Q: What does DFT (r2SCAN) give for Gd4MgIr (F-43m)?
A: The magnetisation is 0.003 T and the spin polarisation at Fermi level is 10 %.